Calculated properties

trirutile ZnSb2O6, (001) surface plane / r2SCAN meta-GGA / E_vac − E_VBM: 7.30 eV
zinc-blende HgSe in F-43m, (100) surface / r2SCAN+rVV10 / E_vac − E_VBM: 5.53 eV [experimental value: HgSe (F-43m): ionisation energy 5.8 eV (photoelectric threshold)]
CaHI in P4/nmm, (001) surface plane / r2SCAN+rVV10 / E_vac − E_VBM: 6.70 eV
ilmenite-type TiSnO3 in R-3, (0001) surface plane / r2SCAN+rVV10 / E_vac − E_VBM: 4.91 eV
Na2SiP2 in Ibam, (010) surface plane / r2SCAN meta-GGA / E_vac − E_VBM: 3.50 eV
K2RuO4 in Pnma, (010) surface plane / r2SCAN meta-GGA / E_vac − E_VBM: 4.48 eV
hexagonal Gd2O2S in P-3m1, (01-11) surface plane / r2SCAN+rVV10 / E_vac − E_VBM: 5.34 eV
Cs4MgF6 in R-3c, (11-20) surface plane / r2SCAN+rVV10 / E_vac − E_VBM: 5.76 eV
InAl2N3 in Cmc21, (130) surface plane / r2SCAN meta-GGA / E_vac − E_VBM: 5.37 eV
SrIr2O6 in P-31m, (10-11) surface plane / r2SCAN meta-GGA / E_vac − E_VBM: 5.30 eV
CsK2ScV2O8 in P-3m1, (0001) surface / r2SCAN meta-GGA / E_vac − E_VBM: 5.86 eV
In2SbP in I-42d, (110) surface plane / r2SCAN meta-GGA / E_vac − E_VBM: 5.07 eV
wurtz-kesterite Ag2ZnSiS4, (010) surface plane / r2SCAN+rVV10 / E_vac − E_VBM: 6.13 eV
InSiTe3 in P-31m, (0001) surface / r2SCAN+rVV10 / E_vac − E_VBM: 5.43 eV
Sr7PbBi2O2 in I4/mmm, (001) surface / r2SCAN+rVV10 / E_vac − E_VBM: 2.83 eV
CsYCdSe3 in Cmcm, (010) surface plane / r2SCAN meta-GGA / E_vac − E_VBM: 3.16 eV
Mn2Os(CN)6 in P-31m, (10-10) surface plane / r2SCAN meta-GGA / E_vac − E_VBM: 6.22 eV
LuAlO3 in P63cm, (11-20) surface / r2SCAN meta-GGA / E_vac − E_VBM: 5.92 eV
ZrSnSe3 in Pnma, (001) surface plane / r2SCAN+rVV10 / E_vac − E_VBM: 5.40 eV
CaHf(BO3)2 in R-3, (01-12) surface plane / r2SCAN meta-GGA / E_vac − E_VBM: 7.80 eV
Zn5TeSe4 in R3m, (11-20) surface / r2SCAN+rVV10 / E_vac − E_VBM: 5.61 eV
Au2SnTeS2 in Imm2, (010) surface plane / r2SCAN+rVV10 / E_vac − E_VBM: 5.49 eV
Tl2Mn3F8 in C2/m, (100) surface plane / r2SCAN+U / E_vac − E_VBM: 4.87 eV
Bi2ZrO5 in Pnma, (011) surface plane / r2SCAN meta-GGA / E_vac − E_VBM: 5.47 eV
NiSeO3 in Pnma, (001) surface plane / r2SCAN+U / E_vac − E_VBM: 6.63 eV
MgMo2O4 in Fd-3m, (100) surface plane / r2SCAN+U / E_vac − E_VBM: 4.00 eV
wurtzite InSb in P63mc, (10-10) surface / r2SCAN+rVV10 / E_vac − E_VBM: 4.73 eV [experimental value: InSb (F-43m): ionisation energy 4.77 eV]
NaInS2 in Pna21, (010) surface / r2SCAN meta-GGA / E_vac − E_VBM: 6.10 eV
NaScTiO4 in Pmc21, (010) surface plane / r2SCAN meta-GGA / E_vac − E_VBM: 6.50 eV
InAlN2 in P3m1, (11-20) surface plane / r2SCAN meta-GGA / E_vac − E_VBM: 5.33 eV
HgGa4As4Se in R3m, (11-20) surface / r2SCAN+rVV10 / E_vac − E_VBM: 5.33 eV
MgBe4Te5 in P3m1, (11-20) surface plane / r2SCAN+rVV10 / E_vac − E_VBM: 5.49 eV